Relaxed structures from a DFT study of interstitial H in amorphous In-Hf oxide (In:Hf = 5:1)

They can include metastable forms and reference structures, such as a clean host or a free molecule. Learned potentials proposed many of the starting structures, and made any amorphous part.

A periodic cell (HHf10In50O95, charge -1), relaxed in HSE06:
156
Lattice="12.5907 0 0 0 12.5907 0 0 0 12.5907" pbc="T T T"
O 11.613 3.453 0.117
In 2.313 9.601 0.074
O 9.751 11.383 0.059
In 9.508 3.767 0.165
In 8.384 7.524 0.176
In 11.29 10.02 0.445
In 6.856 1.517 0.495
O 6.346 7.065 0.558
O 9.305 5.752 0.715
O 1.972 7.611 0.744
O 6.513 12.016 0.683
In 10.418 0.685 0.846
O 2.073 2.028 0.802
O 4.891 2.238 0.882
Hf 0.985 0.29 1.012
O 1.087 5.11 1.211
In 3.046 5.892 1.311
In 8.062 10.782 1.299
Hf 0.102 7.099 1.42
In 5.796 4.158 1.469
In 4.873 10.957 1.694
O 0.05 11.144 1.705
O 11.345 8.565 1.964
O 12.045 1.357 2.091
In 12.24 3.633 2.146
O 3.028 10.036 2.082
O 9.937 3.585 2.337
O 3.698 4.131 2.383
O 8.398 7.579 2.396
O 6.439 9.683 2.374
O 9.125 0.807 2.471
In 3.361 1.97 2.499
O 6.948 2.396 2.499
In 6.179 7.446 2.636
O 11.671 5.817 2.72
O 9.551 10.613 2.691
In 9.542 5.718 2.822
O 4.065 7.007 2.779
O 4.523 0.043 2.917
O 1.897 0.348 2.956
O 6.206 5.321 3.212
O 0.95 7.832 3.288
In 0.068 10.104 3.461
Hf 8.702 2.519 3.613
In 2.94 8.556 3.598
In 9.724 8.75 3.569
O 0.822 3.048 3.776
In 5.997 0.988 4.134
O 7.346 11.995 4.129
In 0.251 0.988 4.199
In 4.225 4.736 4.237
In 9.481 12.088 4.208
O 4.309 2.48 4.406
In 3.161 11.722 4.383
O 8.684 4.595 4.48
In 6.732 10.089 4.523
In 12.088 6.939 4.617
O 4.569 9.965 4.574
O 11.731 11.832 4.62
O 6.32 7.804 4.713
O 1.777 10.146 4.71
O 9.967 1.525 4.832
O 9.928 6.926 4.75
O 11.46 9.169 4.821
O 7.35 2.148 5.186
O 2.388 4.93 5.243
O 8.591 9.456 5.155
O 11.773 4.907 5.363
In 7.063 5.877 5.356
O 3.114 7.794 5.627
O 2.007 0.393 5.685
Hf 0.757 3.793 5.699
O 4.741 12.579 5.727
O 5.046 5.475 5.955
O 12.402 1.987 6.08
In 4.992 8.54 6.211
In 3.763 1.799 6.323
In 9.849 4.951 6.257
O 0.419 7.427 6.366
O 9.508 11.632 6.411
In 11.449 10.754 6.522
In 1.758 9.113 6.635
In 9.368 8.253 6.72
In 10.471 1.317 6.822
In 2.763 6.173 6.908
O 6.424 10.461 6.861
O 7.521 4.527 6.999
O 2.105 2.726 7.131
O 7.681 7.17 7.05
In 7.479 2.439 7.241
H 10.73 9.204 7.364
In 1.09 0.832 7.532
O 10.092 3.302 7.5
O 0.851 4.969 7.548
O 10.514 6.443 7.547
O 3.63 9.949 7.486
O 5.303 2.664 7.571
Hf 4.809 11.626 7.554
O 11.739 0.014 7.841
In 5.528 4.75 7.847
O 0.459 10.193 7.753
Hf 8.003 11.434 7.801
O 8.72 0.895 7.945
O 4.98 7.48 7.947
Hf 12.43 6.666 8.141
O 6.377 0.172 8.164
O 3.629 0.628 8.184
O 1.935 7.591 8.377
O 3.488 5.013 8.5
O 8.528 9.518 8.597
In 7.029 7.703 8.947
In 1.775 3.711 8.951
O 0.21 2.303 9.254
In 3.698 8.582 9.251
O 7.255 2.791 9.418
In 10.964 3.473 9.367
Hf 5.182 1.589 9.499
O 11.748 7.939 9.536
O 1.233 12.41 9.498
O 6.105 5.73 9.619
O 4.715 11.545 9.728
O 12.077 5.222 9.811
In 0.287 9.65 9.85
O 10.397 1.561 10.042
O 5.859 9.103 9.987
O 8.111 11.66 9.955
Hf 11.912 0.29 10.064
O 11.197 10.992 10.129
In 8.391 1.185 10.198
O 4.727 3.374 10.303
O 2.396 9.887 10.314
In 4.12 5.418 10.528
Hf 2.874 11.952 10.483
In 7.519 4.598 10.565
O 8.348 6.88 10.579
In 9.303 10.057 10.578
O 9.605 4.444 10.68
In 10.498 6.694 10.743
O 3.583 1.184 10.799
O 2.132 4.229 10.939
O 6.402 0.847 11.026
O 3.834 7.388 10.997
In 6.258 11.205 11.117
In 0.32 4.766 11.801
In 5.469 8.353 11.877
O 10.023 8.605 11.875
In 3.477 2.847 12.039
O 0.345 9.464 11.967
O 12.165 0.407 12.09
O 7.51 9.64 12.117
O 11.901 6.521 12.261
O 4.531 10.155 12.341
O 8.89 1.696 12.351
O 2.256 11.812 12.393
O 7.239 3.823 12.523
O 4.311 4.917 12.577

A periodic cell (HHf10In50O95, charge -1), relaxed in r2SCAN:
156
Lattice="12.5907 0 0 0 12.5907 0 0 0 12.5907" pbc="T T T"
O 4.375 4.923 0.005
O 7.23 3.809 0.083
In 8.431 7.848 0.072
O 9.705 11.611 0.061
In 2.323 9.683 0.227
O 9.418 5.961 0.327
In 6.914 1.549 0.518
In 11.232 10.237 0.451
In 10.415 0.854 0.755
O 2.086 7.67 0.816
O 6.528 12.166 0.834
O 2.108 2.067 0.886
O 4.924 2.212 0.965
Hf 0.957 0.381 1.084
O 1.042 5.223 1.195
In 3.054 5.915 1.278
Hf 0.115 7.353 1.28
In 8.067 10.916 1.301
In 5.757 4.084 1.643
In 4.876 11.143 1.632
O 12.583 11.307 1.786
O 11.992 1.558 1.996
O 9.866 3.658 2.104
In 12.157 3.857 2.076
O 11.37 8.746 2.056
O 8.382 7.67 2.216
O 3.148 10.057 2.155
O 9.113 0.844 2.412
O 3.666 4.155 2.403
In 9.38 5.758 2.537
In 5.962 7.695 2.452
O 6.417 9.903 2.458
In 3.318 2.016 2.63
O 6.942 2.449 2.612
O 11.5 6.035 2.669
O 9.574 10.604 2.667
O 6.591 5.611 2.794
O 4.436 0.151 2.969
O 3.91 6.828 3.035
O 1.762 0.525 3.269
O 0.965 7.802 3.262
In 12.463 10.066 3.487
Hf 8.776 2.56 3.588
In 9.577 8.738 3.598
In 2.922 8.587 3.698
O 0.621 3.219 3.788
In 12.389 1.113 4.048
In 9.443 12.097 4.13
In 6.02 1.121 4.172
In 3.899 4.985 4.246
O 7.321 12.107 4.206
O 8.789 4.523 4.261
In 3.116 11.773 4.43
O 4.341 2.699 4.455
In 12.217 6.936 4.627
O 6.246 7.931 4.571
O 1.659 10.165 4.575
In 6.589 10.207 4.566
O 11.684 11.725 4.633
O 10.27 1.624 4.662
O 4.451 10.083 4.783
In 7.163 5.948 4.899
O 9.165 6.923 4.908
O 11.287 8.921 4.944
O 8.536 9.667 5.168
O 7.583 2.16 5.252
O 11.684 4.988 5.346
O 2.242 5.016 5.44
O 5.239 5.533 5.644
O 4.726 0.253 5.693
Hf 0.66 3.79 5.734
O 3.089 7.94 5.756
O 12.548 1.804 6.071
In 9.76 5.048 6.188
O 9.57 11.929 6.233
In 4.058 2.138 6.449
O 0.562 7.323 6.449
In 5.114 8.416 6.374
In 9.029 8.206 6.646
In 1.9 9.573 6.618
O 2.461 11.825 6.567
In 11.284 10.695 6.661
In 10.552 1.26 6.78
O 7.673 4.832 6.831
O 6.355 10.558 6.849
O 2.109 2.611 6.977
In 2.526 6.381 7.106
O 7.087 7.719 7.239
In 7.703 2.673 7.283
O 10.037 3.28 7.422
O 10.406 6.68 7.414
In 1.26 0.663 7.526
Hf 4.64 11.689 7.462
O 5.559 2.943 7.632
O 0.631 4.889 7.621
In 5.525 5.074 7.607
Hf 8.012 11.565 7.595
O 3.773 9.78 7.704
O 0.243 9.864 7.78
O 9.551 9.881 7.861
O 11.826 12.521 7.887
O 8.782 0.882 7.962
O 4.516 7.13 7.964
O 6.36 0.209 8.067
O 3.811 0.936 8.213
Hf 12.3 6.715 8.184
O 3.415 4.84 8.441
O 1.618 7.521 8.847
In 1.75 3.601 8.869
O 0.185 2.267 9.232
In 6.871 7.55 9.272
O 7.381 2.545 9.426
In 10.869 3.42 9.373
In 3.609 8.503 9.415
Hf 5.352 1.51 9.488
O 6.145 5.615 9.515
O 11.46 8.011 9.583
O 4.699 11.552 9.602
O 1.45 12.44 9.591
O 8.179 11.219 9.679
O 11.882 5.231 9.814
In 0.397 9.35 10.012
In 9.755 9.623 9.995
Hf 12.08 0.244 10.071
O 10.472 1.454 10.054
O 8.73 7.696 10.104
In 8.511 0.87 10.192
O 5.692 8.97 10.172
O 11.484 10.903 10.287
O 5.039 3.347 10.49
O 9.327 4.506 10.506
In 4.096 5.329 10.455
O 2.355 9.869 10.504
In 7.149 4.207 10.626
Hf 3.03 11.908 10.696
O 3.781 1.141 10.898
O 2.188 4.122 10.905
In 10.396 6.549 10.859
In 6.31 10.962 10.94
O 6.56 0.569 10.966
O 3.781 7.252 11.081
In 0.399 4.807 11.733
O 6.824 6.659 11.87
O 10.098 8.834 11.948
O 12.259 0.48 12.1
In 3.555 2.821 12.1
O 8.879 1.779 12.236
O 12.029 6.583 12.158
O 4.46 10.451 12.206
In 5.27 8.266 12.276
O 0.328 9.218 12.319
O 7.286 9.621 12.342
H 6.607 5.981 12.522
O 11.589 3.541 12.565
In 9.478 3.855 12.577
O 2.223 11.864 12.561

A periodic cell (HHf10In50O95, charge -1), relaxed in HSE06:
156
Lattice="12.5907 0 0 0 12.5907 0 0 0 12.5907" pbc="T T T"
O 7.227 3.882 0.047
O 4.339 4.921 -0.001
In 8.473 7.92 0.195
In 2.335 9.681 0.196
O 9.769 11.565 0.157
O 9.418 6 0.311
In 11.333 10.216 0.371
In 6.905 1.533 0.522
In 10.41 0.85 0.759
O 2.045 7.676 0.824
O 2.14 2.063 0.894
O 4.944 2.235 0.938
O 6.557 12.169 0.927
Hf 0.965 0.392 1.052
O 1.062 5.144 1.197
In 3.041 5.911 1.285
Hf 0.133 7.222 1.425
In 8.109 10.933 1.356
In 5.767 4.113 1.607
In 4.907 11.093 1.65
O 12.569 11.363 1.767
O 11.991 1.57 1.983
O 11.587 8.797 1.976
O 9.826 3.653 2.072
In 12.141 3.827 2.065
O 3.159 10.016 2.13
O 8.474 7.662 2.297
O 9.121 0.825 2.429
O 3.709 4.157 2.41
In 9.37 5.729 2.516
In 5.936 7.676 2.477
O 6.452 9.877 2.495
In 3.356 2.003 2.611
O 6.937 2.448 2.593
O 11.468 5.985 2.692
O 6.64 5.619 2.768
O 9.551 10.537 2.789
O 4.439 0.129 2.952
O 3.928 6.808 3.025
O 1.765 0.535 3.262
O 1.069 7.491 3.316
In 12.379 10.152 3.465
Hf 8.759 2.573 3.575
In 2.896 8.549 3.675
O 0.56 3.239 3.808
In 9.459 8.725 3.798
In 12.393 1.141 4.034
In 9.44 12.131 4.139
In 6.008 1.1 4.167
O 8.811 4.535 4.262
In 3.869 4.973 4.256
O 7.32 12.098 4.273
In 3.093 11.748 4.388
O 4.307 2.666 4.453
O 1.61 10.105 4.504
O 6.225 7.908 4.598
In 6.555 10.205 4.595
O 11.688 11.764 4.65
O 10.254 1.643 4.657
In 12.229 6.928 4.684
O 4.421 10.085 4.75
In 7.152 5.912 4.896
O 11.293 8.885 4.857
O 9.082 6.923 5.052
O 7.552 2.174 5.221
O 8.449 9.644 5.349
O 11.676 5.011 5.39
O 2.252 4.981 5.486
O 5.253 5.457 5.629
O 4.71 0.246 5.68
O 3.095 7.925 5.738
Hf 0.638 3.792 5.763
O 12.541 1.809 6.055
In 9.747 5.06 6.22
O 9.592 11.939 6.218
In 4.035 2.123 6.445
In 5.112 8.389 6.403
O 0.559 7.352 6.487
O 2.442 11.795 6.502
In 1.919 9.551 6.563
In 11.284 10.749 6.696
In 10.539 1.296 6.768
O 7.66 4.801 6.841
In 8.959 8.156 6.823
O 6.324 10.546 6.847
O 2.085 2.574 7.012
In 2.512 6.375 7.121
In 7.657 2.651 7.252
O 10.038 3.292 7.429
O 10.417 6.674 7.447
O 7.02 7.706 7.367
Hf 4.637 11.676 7.437
In 1.259 0.618 7.473
Hf 8.007 11.549 7.546
O 5.528 2.938 7.617
In 5.509 5.076 7.616
O 0.622 4.886 7.653
O 3.783 9.759 7.678
O 0.291 9.95 7.727
O 8.757 0.878 7.905
O 4.466 7.08 7.94
O 9.585 9.909 7.852
O 11.826 12.581 7.869
O 6.353 0.189 8.037
O 3.8 0.899 8.188
Hf 12.307 6.729 8.227
O 3.401 4.809 8.463
O 1.65 7.508 8.832
In 1.729 3.588 8.884
O 0.118 2.342 9.307
O 7.342 2.475 9.388
In 10.82 3.464 9.388
In 6.906 7.502 9.414
In 3.623 8.475 9.399
Hf 5.333 1.457 9.478
O 6.132 5.584 9.543
O 11.532 8.082 9.57
O 8.168 11.223 9.65
O 4.716 11.595 9.608
O 1.423 12.485 9.554
O 11.826 5.285 9.855
O 8.85 7.727 9.924
In 0.429 9.489 9.916
O 10.409 1.475 10.037
In 9.771 9.666 9.973
Hf 12.055 0.328 10.056
In 8.482 0.841 10.158
O 5.704 8.965 10.192
O 11.43 10.99 10.205
O 2.432 9.909 10.389
O 5.035 3.317 10.488
O 9.27 4.469 10.502
In 4.073 5.306 10.454
In 7.127 4.112 10.576
Hf 3.001 11.925 10.651
O 3.755 1.158 10.873
O 2.161 4.123 10.912
In 10.444 6.679 10.912
In 6.306 10.934 10.933
O 6.559 0.536 10.989
O 3.822 7.241 11.07
In 0.38 4.834 11.731
O 6.923 6.818 11.818
O 10.108 8.817 11.92
O 12.252 0.522 12.085
In 3.553 2.819 12.089
O 0.414 9.454 12.064
O 12.079 6.633 12.204
O 4.487 10.399 12.241
O 8.855 1.771 12.259
H 6.835 5.993 12.313
In 5.272 8.251 12.298
O 7.336 9.663 12.376
In 9.458 3.876 12.549
O 2.24 11.879 12.528
O 11.564 3.587 12.567

A periodic cell (Hf10In50O95), relaxed in r2SCAN:
155
Lattice="12.5907 0 0 0 12.5907 0 0 0 12.5907" pbc="T T T"
O 7.246 3.775 0.046
O 9.711 11.605 0.016
In 8.316 7.799 0.06
In 2.291 9.699 0.196
O 9.322 5.947 0.27
In 6.92 1.539 0.544
O 6.317 7.097 0.475
In 11.215 10.215 0.486
In 10.434 0.838 0.729
O 2.12 7.659 0.733
O 6.511 12.137 0.81
O 2.131 2.087 0.879
O 4.945 2.256 0.951
Hf 0.979 0.402 1.059
O 1.061 5.2 1.167
In 8.07 10.894 1.242
In 3.056 5.91 1.288
Hf 0.165 7.314 1.286
In 5.811 4.183 1.547
In 4.88 11.106 1.638
O 0.001 11.331 1.755
O 12.007 1.569 1.965
O 9.841 3.663 2.095
In 12.156 3.865 2.06
O 11.509 8.752 2.109
O 3.142 10.031 2.114
O 8.479 7.654 2.241
O 6.386 9.735 2.345
O 9.153 0.825 2.399
O 3.74 4.201 2.402
In 6.21 7.558 2.544
In 3.364 2.035 2.598
O 6.965 2.434 2.591
In 9.363 5.721 2.578
O 11.492 6.021 2.645
O 9.613 10.571 2.576
O 4.438 0.135 2.935
O 6.722 5.492 2.93
O 4.123 6.891 2.897
O 1.773 0.518 3.244
O 1.136 7.557 3.22
In 12.489 10.143 3.487
Hf 8.786 2.538 3.583
In 9.689 8.718 3.559
In 3.002 8.55 3.652
O 0.637 3.22 3.76
In 12.4 1.127 4.02
O 7.311 12.03 4.003
In 6.038 1.082 4.119
In 9.446 12.05 4.09
In 4.023 4.989 4.238
O 4.376 2.685 4.424
O 8.874 4.452 4.36
In 3.119 11.757 4.401
O 1.688 10.092 4.526
In 6.624 10.153 4.497
O 10.286 1.593 4.643
In 12.306 6.921 4.603
O 6.329 7.917 4.622
O 11.688 11.735 4.637
O 4.482 10.059 4.698
O 9.223 6.89 4.89
O 11.358 8.903 4.932
In 7.231 5.916 5.038
O 8.605 9.678 5.08
O 7.589 2.075 5.24
O 11.761 5.004 5.347
O 2.319 5 5.387
O 4.754 0.229 5.66
Hf 0.724 3.79 5.697
O 5.27 5.537 5.709
O 3.152 7.896 5.724
O 12.576 1.815 6.043
In 9.842 5.034 6.204
O 9.553 11.905 6.206
In 5.144 8.425 6.35
In 4.08 2.126 6.407
O 0.623 7.356 6.445
O 2.446 11.816 6.505
In 9.129 8.23 6.571
In 1.867 9.507 6.57
In 10.56 1.26 6.745
In 11.285 10.716 6.689
O 6.374 10.537 6.801
O 7.691 4.813 6.917
O 2.142 2.626 6.967
In 2.556 6.35 7.065
O 7.195 7.675 7.131
In 7.716 2.653 7.253
O 10.065 3.269 7.407
O 10.451 6.691 7.402
Hf 4.647 11.683 7.424
In 1.267 0.669 7.473
O 5.56 2.934 7.619
O 0.697 4.927 7.601
O 3.753 9.784 7.632
Hf 8.022 11.557 7.592
In 5.549 5.062 7.691
O 0.233 9.838 7.775
O 8.796 0.872 7.94
O 9.525 9.86 7.891
O 11.826 12.529 7.853
O 4.628 7.161 7.978
O 6.364 0.178 8.063
O 3.818 0.916 8.163
Hf 12.333 6.735 8.195
O 3.45 4.883 8.445
O 1.641 7.526 8.842
In 1.769 3.608 8.853
In 6.89 7.592 9.12
O 0.19 2.281 9.206
In 3.572 8.528 9.335
O 7.384 2.53 9.385
In 10.888 3.429 9.357
Hf 5.342 1.522 9.452
O 1.432 12.454 9.529
O 11.416 8.007 9.605
O 4.675 11.564 9.592
O 6.177 5.698 9.661
O 8.207 11.252 9.678
O 11.894 5.25 9.795
Hf 12.069 0.253 10.046
O 10.479 1.468 10.038
O 5.738 9.074 9.969
In 0.364 9.369 10.015
In 9.719 9.618 10.061
In 8.524 0.889 10.182
O 8.586 7.639 10.296
O 11.456 10.915 10.252
O 5.046 3.362 10.44
O 9.337 4.484 10.484
In 4.09 5.359 10.477
O 2.343 9.892 10.466
In 7.159 4.158 10.606
Hf 2.989 11.94 10.637
O 3.756 1.172 10.845
O 2.188 4.137 10.873
In 10.378 6.534 10.894
In 6.341 11.061 10.867
O 6.552 0.612 10.953
O 3.829 7.323 11.026
In 0.4 4.801 11.713
In 5.312 8.463 11.97
O 10.041 8.822 12.015
O 12.288 0.49 12.067
In 3.566 2.829 12.077
O 8.881 1.759 12.229
O 12.014 6.564 12.181
O 7.276 9.675 12.216
O 4.45 10.364 12.219
O 0.308 9.229 12.284
O 2.261 11.882 12.531
O 11.582 3.547 12.555
In 9.475 3.841 12.566
O 4.316 4.899 12.56
